Calculated properties

Formula, Symmetry, System, Functional, Remark, VBM depth below vacuum [eV], experimental value
KScSe2, R-3m, "(11-20) surface, 3.9 Å film", DFT-HSE06, -, 5.72, -
Zr2PtGe2, P4/mbm, "(100) surface, 6.5 Å film", HISS, -, 3.96, -
PbSnTe2, "Amm2, No. 38", "2D form, 3 monolayers", rSCAN, doubtful, 3.58, -
HfZr2S6, P-31m, "sheet, 2 layers", HSEsol, -, 7.04, -
Hg2SeTe, I-42d, "(110) surface, 4.5 Å film", DFT-PBEsol, -, 5.17, -
CdAl4As4Se(11-20) slab, "R3m, No. 160", 6.1 Å thick, DFT-HSE06, -, 5.78, -
Hf2N2Se(11-20) slab, "P6_3/mmc, No. 194", 3.6 Å thick, HISS, -, 6.70, -
U3O8(100) slab, "Cmmm, No. 65", 10.4 Å thick, DFT-HSE06, -, 6.62, -
CsScS2(11-20) slab, "P6_3/mmc, No. 194", 5.7 Å thick, DFT-PBEsol, -, 3.89, -
Ca5S4Se(110) slab, "C2/m, No. 12", 7.6 Å thick, DFT-PBEsol, -, 4.56, -
Ir2Si(001) slab, "Pnma, No. 62", 3.8 Å thick, DFT-HSE06, -, 4.91, -
ZnSe, Pmmn, "(010) surface, 12.3 Å film", DFT-PBEsol, -, 5.58, ZnSe (F-43m): ionisation energy = 6.82 eV (vacuum-cleaved surface)
melilite-type Be2Y2SiO7(100) slab, -, 10.9 Å thick, HISS, -, 7.44, -
corundum-type Ga2O3(11-20) slab, -, 7.5 Å thick, r2SCAN+rVV10, -, 7.42, -
Si4CGe3(11-20) slab, "P3m1, No. 156", 9.2 Å thick, DFT-r2SCAN, -, 4.98, -
hexagonal diamond Si, P63/mmc, "(10-11) surface, 7.3 Å film, hydrogen-capped", TASK, -, 4.88, -